Computed values

SiS₂, two-dimensional (2D) nanosheet, two monolayers in the same orientation, sulfur above sulfur / r²SCAN+D3(BJ) / electron affinity 5.03 eV
LuOBr, two-dimensional (2D) nanosheet, parallel-stacked bilayer, Br on top of O / HISS+SOC / electron affinity 2.80 eV
PbAt₂, two-dimensional (2D) nanosheet, 2L, θ = 180°, At atop Pb / rVV10 / electron affinity 4.18 eV
SnAt₂, two-dimensional (2D) nanosheet, 2L, θ = 180°, At atop Sn / r2SCAN meta-GGA / electron affinity 3.80 eV